{"compound": "Hf₅NbPd₂", "space_group": "I4/mmm, No. 139", "method": "SevenNet-l3i5 (machine-learned potential)", "remark": "doubtful: the cell and its end members may not have kept one structure", "mixing energy relative to Nb₃Pd and Hf₃Pd in the Cmmm structure [meV/atom]": -46.48}
{"compound": "HfNb₅Pd₂", "space_group": "Immm, No. 71", "method": "SCAN+rVV10", "remark": "doubtful: it includes the strain energy of another functional's geometry", "mixing energy relative to Nb₃Pd and Hf₃Pd in the Cmmm structure [meV/atom]": 78.49}